Computed values

When CoSi (P2_13, cubic) (off-stoichiometric, +0.2 at.% Si) is calculated with PBEsol + dilute-defect thermodynamics (remark: the same calculation in r2SCAN missed its lab check on diffusion in compounds), the Q_eff (E_f + E_m) for diffusion via Co vacancies at 300 °C is 3.36 eV, the Q_eff (E_f + E_m) for diffusion via Si vacancies at 300 °C is 4.29 eV, the Q_eff (300 °C, Co antisite-vacancy pair, formation + migration) is 8.32 eV, the Q_eff (300 °C, Si antisite-vacancy pair, formation + migration) is 4.54 eV, the Q_eff (300 °C, Co interstitial, formation + migration) is 7.17 eV and the Q_eff (300 °C, Si interstitial, formation + migration) is 5.83 eV.
We ran CCSD(T)//ωB97X-D3(BJ) on gas-phase TiO(OH) fragmentation yielding TiO and OH (remark: not checked against measurements; some of this molecule's thresholds have a large triples correction) and found that its bond dissociation energy at 0 K is 4.69 eV.
When the second intermediate in the aqueous cleavage of the Si-N bond of Si(NHSiH3)F2-NHSiH3 (a cluster model of silicon nitride) by F⁻ (3 further explicit waters, etchant at 1 mol/L, associative path; at this point: adduct) is calculated with ωB97M-V/SMD//B3LYP-D4, the Wiberg index of the scissile Si–N bond to the leaving group is 0.44, the IAO charge on the central Si atom is 1.89 e, the leaving-nitrogen IAO charge is -0.96 e and the Si–O Wiberg index for the newly created bond is 0.68.
We ran harmonic transition-state theory on rev-vdW-DF2 on CH3C(O)CHCCH2_ad → CH3CCHCCH2_ad + O_ad on PtSi (011) (Si-terminated, axes b < a < c) (remark: this method missed its lab check on barriers; the surface itself rearranges) and found that its log10 of the reverse rate constant in s⁻¹ at 300 °C, per site at unit coverages is -0.1.
We ran ωB97M-V//ωB97X-D3(BJ) on gaseous Rh(allyl)(CO) (name: (allyl)(carbonyl)rhodium) and found that its energy of the relaxed cation relative to the cation at the neutral geometry is -0.26 eV and its energy of the relaxed anion relative to the anion at the neutral geometry is -0.19 eV.
We ran r2SCAN on HSE06 geometries on a V_{Al}-C_{Al} pair in alpha-Al2O3 (charge +3, spin 5/2, about C1 symmetry, nucleus: O with 3 Al at 1.89 to 2.00 Å, with the most spin, mean of 3 alike) (remark: in a test radical the isotropic part was over 25% off the all-electron value) and found that its a_iso(¹⁷O) is -19.0 MHz and its ¹⁷O axial hyperfine parameter b with A∥ = a + 2b is -21.7 MHz.
When an Ir atom inserted into amorphous Ru50Zr50 (atom relaxed after insertion at the largest voids, unweighted mean over sites) is calculated with RPBE on r2SCAN geometries (remark: the same calculation in r2SCAN missed its lab check; a learned potential made the glass; single hops understate the barrier to diffusion), the min E_m (single hop) is 1.06 eV.
We ran r2SCAN+rVV10 on SiH2Cl2 adsorbed on the clean TiN(100) surface (undissociated, 0.86 molecules/nm²) (remark: at best metastable, as a reacted form is lower in r2SCAN+rVV10) and found that its net Bader charge of the adsorbate is -0.02 e and its adsorbate-induced work-function shift, Δφ is 0.68 eV.
When HfI4 adsorbed on a full inhibitor layer of ethanol (bound by EtOH + OH* → C2H5O* + H2O; 5.9 per nm²) on amorphous HfO2 with 6.7 OH/nm² (slab cell with a surface area of 1.19 nm²) is calculated with transition-state theory on r2SCAN+rVV10 (remark: not checked against measurements; one patch of a glass that a learned potential made; with estimated vibrations), the Arrhenius activation energy of molecular desorption at 250 °C is 0.58 eV, the log10(A_des / s⁻¹) for molecular desorption at 250 °C is 17.8, the 150 °C rate constant for desorption as the intact molecule, as log10(k/s⁻¹) is 10.9, the 250 °C rate constant for desorption as the intact molecule, as log10(k/s⁻¹) is 12.2 and the 350 °C rate constant for desorption as the intact molecule, as log10(k/s⁻¹) is 13.1.
When the loss of H⁺ from [WO2(HPO4)(OH)(H2O)2]⁻ to give [WO2(HPO4)(OH)2(H2O)]²⁻ in aqueous solution (ligand, in any protonation state: phosphate) is calculated with LC-ωPBE-D3(BJ)/SMD//B3LYP-D4 with no outer waters and a literature proton hydration energy (remark: the same calculation in ωB97M-V/SMD missed its lab check; the method's mean absolute error on like measurements is 4.1 log units), the acid dissociation constant (pKa) at 25 °C is 5.5.
We ran transition-state theory on r2SCAN+rVV10 on the reaction [C2H5O]* + Mo(cht)(CO)3 → [C2H5O]Mo(cht)(CO)2* + CO (Mo(cht)(CO)3 = tricarbonyl(cycloheptatriene)molybdenum) at a full inhibitor layer of ethanol (bound by EtOH → C2H5O* + ½ H2; 5.9 per nm²) on clean Mo(110) (10 Pa gas pressure, 1.54 nm² cell) (remark: not checked against measurements; from a constrained structure, not a true saddle; the constraint may raise the top; with estimated vibrations) and found that its log10 A (s⁻¹), reaction from the adsorbed state, 250 °C is 9.7 and its log10 of the rate constant from the adsorbed state in s⁻¹ at 250 °C is -9.5.
When O_i in a-In-Zn-O (In:Zn = 1:3) (at a site where it rests at charge 0 as a peroxide ion, with O bonded to Zn at 1.98 Å, In at 2.13 Å, and O bonded to Zn at 1.95 Å, Zn at 2.16 Å, Zn at 2.19 Å, Fermi level at the conduction band minimum, against ½O2) is calculated with HSE06 (remark: a learned potential made the glass; not checked against measurements, and a related check on crystals missed; a single hole may be bound too weakly; one site in one model), the E_form, charge state -1 is 0.31 eV.
When interstitial H in loosely packed, low-density amorphous InGaZnO4 (4.75 g/cm³) (168-atom cell, configuration 4) is calculated with HSE06 (remark: a learned potential made the glass; the activation energy is too high, to judge by measurements), the long-range E_m from the lowest-energy site in the +1 charge state is 1.55 eV.
When the reaction of adsorbed Ta(CH3O) with adsorbed H to give adsorbed Ta and adsorbed CH3OH on the Al-terminated (110) surface of Al3Ta is calculated with rev-vdW-DF2 (remark: this method missed its lab check; only an estimate, as no saddle converged), the reaction barrier referenced to the separately adsorbed reactants is 1.83 eV.
We ran transition-state theory with Eckart tunneling on PW6B95-D3(BJ)//ωB97X-D3(BJ) on Si(CH3)4 + SiH2 → CH3SiH2Si(CH3)2CH3 (insertion, gas phase) (remark: the same calculation in ωB97M-V missed its lab check on rates; may be far slower at low pressure) and found that its log10 of the high-pressure-limit rate constant (cm³ molecule⁻¹ s⁻¹) at 100 °C is -18.0, its log10 of the high-pressure-limit rate constant (cm³ molecule⁻¹ s⁻¹) at 200 °C is -17.1, its log10 of the high-pressure-limit rate constant (cm³ molecule⁻¹ s⁻¹) at 300 °C is -16.5 and its log10 of the high-pressure-limit rate constant (cm³ molecule⁻¹ s⁻¹) at 400 °C is -16.0.
When the reaction RuCpEt(CO)2 → Ru(C5H5)Et(CO)* + CO (RuCpEt(CO)2 = dicarbonyl(cyclopentadienyl)(ethyl)ruthenium) at a full inhibitor layer of (dimethylamino)trimethylsilane (bound by SiMe3(NMe2) + H* → SiC3H9* + C2H7N; 2.8 per nm²) on amorphous SiO2 with 4.1 OH/nm² (slab cell with a surface area of 1.45 nm²) is calculated with r2SCAN+rVV10 (remark: not checked against measurements; from a constrained structure, not a true saddle; one patch of a glass that a learned potential made; the slab has a lower form), the saddle-point energy relative to the isolated reactants is 4.13 eV, the E_a from the adsorbed state is 4.73 eV and the change in transition-state energy on inhibition, inhibited minus uninhibited, most favourable site on each surface is 2.79 eV.
When the reaction CCHCCH2O* + O* → CCHCCHO* + OH* on Ru(10-11) is calculated with harmonic transition-state theory on rev-vdW-DF2 (remark: this method missed its lab check on barriers), the log10 of the forward reaction rate per site in s⁻¹ at unit coverages and 200 °C is -1.9, the log10 of the forward reaction rate per site in s⁻¹ at unit coverages and 300 °C is 0.8, the log10 of the forward reaction rate per site in s⁻¹ at unit coverages and 400 °C is 2.7 and the log10 of the reverse rate constant in s⁻¹ at 300 °C, per site at unit coverages is 0.9.
We ran RPBE//r2SCAN+rVV10 on the etch step *PH + HI(g) → I (on 1 P) + *PH-H (HI splitting its H-I bond) on InP(100)-(2×2), ending in P dimers with one H each (A = 1.39 nm² per surface cell) (remark: not checked against measurements; a lower path may exist) and found that its intrinsic activation energy (relative to the adsorbed reactant) is 0.79 eV, its ΔE_TS (relative to the separated reactants) is 0.77 eV and its energy barrier for the back reaction is 0.06 eV.
When the etch step (*Si)3SiH + H2O(g) + H2O(g) → (*Si)3Si(OH) + H2(g) + H2O(g) (H2O replacing H, with a second H2O as the proton's relay) on Si(111) whose top-layer Si atoms each carry one H (A = 1.15 nm² per surface cell) is calculated with r2SCAN+rVV10, the lower bound on the imaginary frequency of the transition state is 875 cm⁻¹.
When a P_{Si}-Hf_{Si} pair in β-Si3N4 (P6_3/m, hexagonal) (charge state +1, C1 symmetry, close to Cs) is calculated with HSE06 at r2SCAN's lattice, the mean separation of the defect's phosphorus atom from 4 neighbouring nitrogen atoms is 1.643 angstrom.
We ran B2GP-PLYP-D3(BJ)//ωB97X-D3(BJ) on the gas-phase dissociation InMe2(PH3) → InMe2 + PH3 (remark: not checked against measurements) and found that its bond dissociation energy at 0 K is 0.26 eV.
We ran HSE06 on a near-interface V_As at the cation-terminated In0.5Ga0.5As(001)/Al2O3 interface (site bound to 2 Ga and 2 In in In0.5Ga0.5As, 4.8 Å from interface 2, where its lower cation-terminated (001) face meets Al2O3) (remark: one site in one model; this method missed its lab check) and found that its A_iso(69Ga) of the atom with the highest spin population, q = -2 is 886.6 MHz.
We ran r2SCAN on r2SCAN+rVV10 geometries on the 180° domain wall on (10-10) in wurtzite Al0.926Mg0.037Ti0.037N (the zigzag inversion boundary IDB*, one random arrangement of 216 sites) (remark: not checked against measurements) and found that its areal energy density of the domain wall is 224 mJ/m² and its average barrier to domain-wall displacement by one step with the wall constrained to stay planar is 481 mJ/m².
When the mean line of the regular Hf atoms inside the amorphous HfO2 in a stack of non-crystalline HfO2 layer over a non-crystalline In3GaZn2O8 underlayer is calculated with PBEsol ΔSCF on HSE06 geometries (remark: one small model of the interface), the Hf 4f core-level shift vs. HfF4 gas (solid BE from the a-In3GaZn2O8 VBM, gas BE from the vacuum level) is -10.17 eV.